DFT results

When Ag substituting for Al in AlN (aluminium nitride) (net spin 3 μB at charge +1 and 2 μB at charge 0) is calculated with HISS, the configuration-coordinate difference ΔQ between the q = +1 and q = 0 equilibrium geometries is 1.09 amu^½ Å and the maximum displacement of any atom between the q = +1 and q = 0 geometries is 0.07 Å. When a defect pair of interstitial H and an As-on-Ga antisite defect in GaAs (gallium monoarsenide) (net spin 0 μB at charge +1 and 1 μB at charge 0, in a metastable form at charge +1) is calculated with HISS (remark: one charge is never the lowest (negative U)), the configuration-coordinate difference ΔQ between the q = +1 and q = 0 equilibrium geometries is 1.62 amu^½ Å and the maximum displacement of any atom between the q = +1 and q = 0 geometries is 0.07 Å.